crystal, space group, case, method, result
PdRuVSi3, Pmm2, fixed VRuCoSi3 cell, DFT-HSE06, electronic DOS in a window of about ±0.2 eV centered on the Fermi energy 0.296 states/eV per atom
HfAg2BaTeS2Se, P1, -, DFT-PBEsol, E_f -0.97 eV per atom